Calculated properties

4H-CSi (space group No. 186), Pd substituting for Si (Pd_Si), 4H polytype, charge 0, spin 1, on the hexagonal site of Si, about Cs symmetry, nucleus: C with 3 Si at 1.86 to 1.89 Å and 1 Pd at 2.03 Å, 2.03 Å from the atom with the most spin, mean of 2 alike / HSE06 (remark: the ground state is unsure) / isotropic ¹³C hyperfine coupling a 6.59 MHz / axial ¹³C hyperfine coupling b (A∥ = a + 2b) 5.38 MHz / net spin on the atom (in its Voronoi cell) 0.130 electrons / net s spin on the atom (in its PAW sphere) 0.004 electrons / net p spin on the atom (in its PAW sphere) 0.063 electrons
C (space group No. 227), Fe substitutional (Fe_C), charge +1, spin 1/2, about D2d symmetry, nucleus: C with 4 C at 1.54 Å, 3.56 Å from the atom with the most spin, mean of 4 alike / HSE06 / isotropic ¹³C hyperfine coupling a 0.31 MHz / axial ¹³C hyperfine coupling b (A∥ = a + 2b) 0.52 MHz / net spin on the atom (in its Voronoi cell) 0.000 electrons